r2SCAN meta-GGA predicts that WRh3 (space group P63/mmc) has an enthalpy of formation of -0.28 eV per atom.

r2SCAN meta-GGA predicts that ScCo2Si2 (space group I4/mmm) has an enthalpy of formation of -0.72 eV per atom.